Computed values

| formula | symmetry | system | method | remark | transition level ε(+1/0) measured from the VBM [eV] | rate of change with pressure of ET − EV for the (+1/0) level [meV/GPa] | rate of change with pressure of EC − ET for the (+1/0) level [meV/GPa] | observed |
|---|---|---|---|---|---|---|---|---|
| diamond cubic Si | Fd-3m | Co at an interstitial site, lowest-energy configuration for each charge state | DFT (r2SCAN) | the spin is unsure | 0.62 | 17 | -35 | Si (Fd-3m): defect level above the valence band 0.31 eV (for Co, donor, assigned to interstitial Co, site assignment unconfirmed) |